RPBE//r²SCAN+rVV10 predicts that the etch step (*O)2SiF2 + HF(g) + H2O(g) → (*O)SiF3 + *OH + H2O(g) (HF breaking the Si-O back bond, with H2O as the proton's relay; once the site has reacted with 1 HF) on a-SiO2 (1.4 free OH nm⁻²) (Si site with initial bond lengths Si-F 1.58, 1.58 Å and Si-O 1.59, 1.60 Å, breaking the 1.60 Å bond, 1.45 nm² cell) (remark: r2SCAN+rVV10 missed its lab check on barriers; a better way to the gas may need less; a higher saddle may lie on the way; one patch of a glass that a learned potential made; one site of one small amorphous model; the saddle covers only a later part of the step; the saddle may be that of another motion; the surface is metastable, as it has a lower form) has an overall barrier (largest rise from any state to a later one, desorption included) of 0.64 eV. RPBE//r²SCAN+rVV10 gives the ligand transfer F* + Hhfac → hfac* + HF, which hands hfac to a top Zr atom (originally bonded to 6 F) on β-ZrF4(100) slab (simulation cell with a 1.54 nm² cross-section parallel to the surface) (remark: r2SCAN+rVV10 missed its lab check on barriers; a more strongly bound state lies off this path) an overall barrier (largest rise from any state to a later one, desorption included) of 1.03 eV.